Within RPBE ΔSCF on r²SCAN+rVV10 geometries, a surface Cu atom (bonded to H and 9 Cu, and to N of the adsorbate; 0.2 Å above the adsorbate-free surface's top heavy atom) beside the adsorbed product of the step NH2* → NH* + H* (earlier: NH2 is adsorbed alone) on bare Cu(111) (coverage 1.14 per nm²) (remark: the product may have lower forms) is found to have a Cu 2p3/2 core-level binding energy relative to EF (calibrated against one experimental peak) of 932.67 eV and a Cu 2p3/2 binding energy shift relative to the substrate peak of -0.14 eV.